DFT results

With DFT-r2SCAN, we obtain for a W atom (bonded to 2 O at 2.02 to 2.10 Å and 7 W at 2.67 to 3.20 Å; bonded to the added O; in the electrode's outer plane) at interstitial O (1.3 Å outside the electrode's outer plane) in a stack of a-Al2O3 between two W(110) contacts (6.2 extra O/nm²) (remark: one small model of the interface; the stack has a lower, rebuilt form) a tungsten net charge from Bader partitioning of the ground-state density of 0.60 e.